First-principles data

At the r2SCAN level, NbP (space group P-6m2, no. 187) shows a density ρ of 6.42 g/cc, an energy relative to competing phases of 11 meV per atom, an E_coh of 6.01 eV atom⁻¹ and a total DOS at the Fermi energy of 0.19 per eV per atom. In experiments on NbP (tetragonal, I41md), the density is 6.5 g/cm³ (298 K).
According to r2SCAN, U8Al23 (space group P4/mmm, no. 123) (no spin) has a density ρ of 7.01 g/cc, an E_coh of 4.08 eV atom⁻¹ and a total DOS at the Fermi energy of 1.759 per eV per atom.
According to r2SCAN, ErZnGe (space group P6_3/mmc, no. 194) has a density ρ of 8.67 g/cc, an energy relative to competing phases of -60 meV per atom and a total DOS at the Fermi energy of 0.14 per eV per atom.
At the r2SCAN level, Ca3YNi8 (space group R3m, no. 160) shows a density ρ of 6.26 g/cc, an energy relative to competing phases of 21 meV per atom, an E_coh of 4.14 eV atom⁻¹ and a total DOS at the Fermi energy of 0.93 per eV per atom.
At the r2SCAN level, BN (space group F-43m, no. 216) shows a density ρ of 3.50 g/cc, an energy relative to competing phases of 59 meV per atom and an E_coh of 6.81 eV atom⁻¹. Measurements on it find a density of 3.48 g/cm³ (cubic, zincblende, theoretical density) and a cohesive energy of 6.8 eV per atom (zincblende).
At the r2SCAN level, Ba24Sc23SbO60 (space group Pm, no. 6) shows a density ρ of 5.31 g/cc, an energy relative to competing phases of 28 meV per atom and an E_coh of 6.28 eV atom⁻¹.
At the r2SCAN level, ScMgGa2 (space group Amm2, no. 38) shows a density ρ of 4.40 g/cc, an energy relative to competing phases of 52 meV per atom, an E_coh of 3.29 eV atom⁻¹ and a total DOS at the Fermi energy of 0.36 per eV per atom.
At the r2SCAN level, MnAl2 (space group I4/mmm, no. 139) (no spin) shows a density ρ of 4.66 g/cc, an E_coh of 3.53 eV atom⁻¹ and a total DOS at the Fermi energy of 2.236 per eV per atom.
According to r2SCAN, VMo2O6 (space group P4_2/mnm, no. 136) has a density ρ of 5.89 g/cc, an energy relative to competing phases of 29 meV per atom, an E_coh of 5.93 eV atom⁻¹ and a total DOS at the Fermi energy of 0.31 per eV per atom.
According to r2SCAN, V12CuB36 (space group P2/m, no. 10) (no spin) has a density ρ of 4.65 g/cc, an E_coh of 6.25 eV atom⁻¹ and a total DOS at the Fermi energy of 0.18 per eV per atom.
According to r2SCAN+rVV10, Sc5TaC4 (space group C2/m, no. 12) has a density ρ of 5.11 g/cc, an energy relative to competing phases of 0 meV per atom, an E_coh of 6.72 eV atom⁻¹ and a total DOS at the Fermi energy of 0.31 per eV per atom.
At the r2SCAN level, Ba3Sr4O7 (space group R-3m, no. 166) shows a density ρ of 5.50 g/cc, an energy relative to competing phases of 22 meV per atom and an E_coh of 5.23 eV atom⁻¹.
At the r2SCAN level, CsZnTl4 (space group Cmcm, no. 63) shows a density ρ of 8.86 g/cc, an energy relative to competing phases of 91 meV per atom, an E_coh of 1.76 eV atom⁻¹ and a total DOS at the Fermi energy of 0.43 per eV per atom.
At the r2SCAN level, Ru5Si3 (space group Pbam) shows a density ρ of 9.52 g/cc, an energy relative to competing phases of 38 meV per atom, an E_coh of 6.14 eV atom⁻¹ and a total DOS at the Fermi energy of 0.66 per eV per atom.
According to r2SCAN, Na2Mg2C12O12·2H2O (space group P2_1/c, no. 14) has a density ρ of 2.14 g/cc, an energy relative to competing phases of 137 meV per atom and an E_coh of 5.53 eV atom⁻¹.
According to r2SCAN, Ge2Te3 (space group P-31c, no. 163) has a density ρ of 4.85 g/cc, an energy relative to competing phases of 5 meV per atom and an E_coh of 2.97 eV atom⁻¹.
At the r2SCAN level, Mg3NF3 (space group Pm-3m, no. 221) shows a density ρ of 3.24 g/cc, an energy relative to competing phases of -15 meV per atom and an E_coh of 4.61 eV atom⁻¹. Measurements on Mg3NF3 (Pm-3m) find a density of 3.18 g/cm³ (cubic, X-ray density, powder X-ray diffraction).
At the r2SCAN level, NdPt2Zn9 (space group I4_1/amd, no. 141) shows a density ρ of 9.80 g/cc, an energy relative to competing phases of 0 meV per atom and a total DOS at the Fermi energy of 0.44 per eV per atom.
According to r2SCAN+rVV10, K2GeSe4 (space group P21/c) has a density ρ of 3.73 g/cc, an energy relative to competing phases of -19 meV per atom and an E_coh of 3.27 eV atom⁻¹. Experiment gives K2GeSe4 (monoclinic) a density of 3.65 g/cm³ (X-ray density).
At the r2SCAN level, Zr9O2N4 (space group C2/m) shows a density ρ of 6.93 g/cc, an energy relative to competing phases of 64 meV per atom, an E_coh of 6.87 eV atom⁻¹ and a total DOS at the Fermi energy of 0.41 per eV per atom.
According to r2SCAN, Ga2Si2O7 (space group P2_1/c, no. 14) has a density ρ of 4.23 g/cc, an energy relative to competing phases of 32 meV per atom and an E_coh of 5.70 eV atom⁻¹.
According to HSE06, Cd15MnO16 (space group Im-3m, no. 229) has a density ρ of 8.03 g/cc and an energy relative to competing phases of 14 meV per atom.
At the r2SCAN level, rock-salt ZrSe (space group Fm-3m) (no spin) shows a density ρ of 6.89 g/cc, an E_coh of 5.27 eV atom⁻¹ and a total DOS at the Fermi energy of 0.77 per eV per atom.
According to r2SCAN, Bi2MgSnO6 (space group P2_1/c, no. 14) has a density ρ of 8.55 g/cc, an energy relative to competing phases of 41 meV per atom and an E_coh of 4.43 eV atom⁻¹.
According to r2SCAN0, Ca8Pt6Al(PF6)F42 (space group R-3, no. 148) (no spin) has a density ρ of 4.42 g/cc.
According to r2SCAN, AgInTe2 (space group I-42d) has a density ρ of 5.82 g/cc, an energy relative to competing phases of -37 meV per atom and an E_coh of 2.83 eV atom⁻¹. As measured, it has a density of 6.05 g/cm³ (chalcopyrite, 298 K) and a cohesive energy of 2.68 eV per atom (mass spectrometry).
At the r2SCAN+rVV10 level, In2MoO6 (space group P321, no. 150) shows a density ρ of 6.43 g/cc, an energy relative to competing phases of 17 meV per atom and an E_coh of 5.10 eV atom⁻¹.
According to r2SCAN+rVV10, Ba10Bi4O3 (space group I4/mmm, no. 139) has a density ρ of 6.52 g/cc, an energy relative to competing phases of 20 meV per atom, an E_coh of 4.15 eV atom⁻¹ and a total DOS at the Fermi energy of 0.44 per eV per atom.
At the r2SCAN+D4 level, Cd2Si2As3P (space group C2, no. 5) shows a density ρ of 4.85 g/cc and an energy relative to competing phases of 3 meV per atom.
At the r2SCAN level, PdCrSbO6 (space group P4_2nm, no. 102) shows a density ρ of 6.48 g/cc, an energy relative to competing phases of 4 meV per atom and an E_coh of 4.47 eV atom⁻¹.
According to r2SCAN, Y3Fe2Ge7 (space group C2/m) has a density ρ of 6.58 g/cc, an energy relative to competing phases of 57 meV per atom, an E_coh of 4.55 eV atom⁻¹ and a total DOS at the Fermi energy of 0.44 per eV per atom.
At the r2SCAN+U level, Ni2O3 (space group R-3c, no. 167) shows a density ρ of 6.03 g/cc, an energy relative to competing phases of 56 meV per atom and a total DOS at the Fermi energy of 0.30 per eV per atom. As measured, Ni2O3 (phase not stated) has a density of 4.83 g/cm³.